Simulation summary

r2SCAN predicts that a neutral missing W atom in ZrNbW4 in F-43m, #216 (24-atom cell, from the pure elements) has a defect formation enthalpy ΔHf of 3.6 eV.
vdW-DF3-opt2 gives a neutral missing P atom (site 1 of 3) in In2PSb in P3m1, #156 (36-atom cell, from the pure elements) (remark: doubtful: it includes the strain energy of another functional's geometry) a defect formation enthalpy ΔHf of 1.3 eV.